DFT results

* (10-10)-oriented Mg₃Y₃CuSi₂ surface [P-62m], film 18.5 angstroms in thickness: DFT-PBEsol E_vac − EF 3.03 eV
* Y₅AuTe₄, (001) thin film, film thickness ~9 Å, plane indexed on the ordered lattice: HISS (remark: doubtful: this k-mesh is coarse for a metal) E_vac − EF 3.11 eV
* (10-10)-oriented Ca₃PdAl₃Ge₂ surface [P-62m], film 18.0 angstroms in thickness: DFT-r2SCAN E_vac − EF 2.99 eV
* (001)-oriented SrCuO₄ surface [P-1], film 12.2 angstroms in thickness: DFT-HSE06 (remark: doubtful) E_vac − EF 5.35 eV